r²SCAN+rVV10 gives the reaction Ru(tmm)(CO)3 → C7H5O3Ru* + H* (by C-H scission, on the surface's metal atoms; Ru(tmm)(CO)3 = tricarbonyl(trimethylenemethane)ruthenium) on Cu(100), with half a layer of Cl in fourfold hollows (c(2×2)) (1.01 nm² cell) a d$_{TS}$(C–H) of the bond cleaved in the reaction of 1.82 Å and a lower bound on the imaginary frequency along the reaction coordinate at the transition state of 868 cm^-1.
r²SCAN+rVV10 gives the reaction RuCpEt(CO)2 → C9H9O2Ru* + H* (by C-H scission, on the surface's metal atoms; RuCpEt(CO)2 = dicarbonyl(cyclopentadienyl)(ethyl)ruthenium) on distorted cubic TaN(100), bare (1.54 nm² cell) (remark: a structure isn't fully relaxed; the ideal slab's distortion is peculiar to this cell) a d$_{TS}$(C–H) of the bond cleaved in the reaction of 1.54 Å and a lower bound on the imaginary frequency along the reaction coordinate at the transition state of 1165 cm^-1.